Simulation summary

Q: What does G₀W₀@r²SCAN + r²SCAN relaxation energies give for the point defect Pᵢ in InAl₃As₄ [P4̄3m, No. 215] (alloy with ordered site occupancies) (remark: a lower state may be missing; not converged with the cell's size; not checked against measurements)?
A: The transition level above valence band (+1/-1) is 1.35 eV.

Task: estimate the rev-vdW-DF2 result for the reaction CH3OH* → CH3O* + H* on Ir(211) precovered with 1.6 hfac per nm² (1.82 nm² cell, hfac: hexafluoroacetylacetonate) (remark: this method missed its lab check on clean surfaces' barriers; the clean surface's cell may differ in width).
Answer: energy of the transition state less that on the clean surface, both relative to the gas -0.31 eV

Task: estimate the DFT (PBEsol) result for Ag_6 on β-Si₃N₄(101̄0) (4.5 NH₂ nm⁻² and 4.5 NH nm⁻²) (unreacted on the surface) (remark: the same calculation in r2SCAN+rVV10 missed its lab check; may include a change of the surface itself).
Answer: energy of the heaped or upright form less the flat-lying form -0.16 eV

Q: What does ωB97M-V/C-PCM//B3LYP-D4 give for the Si-Si bond oxidation of Si(OH)₃-Si(SiH₃)₂GeH₃ (SiGe cluster model) by peracetic acid in aqueous solution (multistep oxidation in 1 M etchant with 3 extra explicit solvent waters) (remark: this method missed its lab check; in ωB97M-V/SMD it lies below a neighboring minimum, so is no barrier from that side)?
A: The Gibbs energy of the second transition state relative to the separated reactants (H transfer, 25 °C) is 56.0 kJ/mol.